Computed values

HSE06 hybrid DFT run on Sb2Se2Te [R3m], sheet, 3 layers (remark: doubtful) finished: CBM depth below vacuum = 4.1 eV
GGA-PBE run on diamond (C), (110) surface, hydrogen-terminated film, 11.4 Å thick finished: CBM depth below vacuum = 1.0 eV